Calculated properties

K4Cd4As2BiSb (space group I4mm, #107), (110) in-plane biaxial strain of -1.2% | DFT-HSE06 | lattice constant a 6.655 Å | lattice constant c 16.25 Å | density 5.016 g/cm³ | mean distance to the nearest neighbour 3.079 Å | shortest distance from K to its first shell of neighbours 3.495 Å | longest distance from K to its first shell of neighbours 3.805 Å
Ta2Ge (space group I4/mcm, #140) | DFT-r2SCAN | volume 17 Å³/atom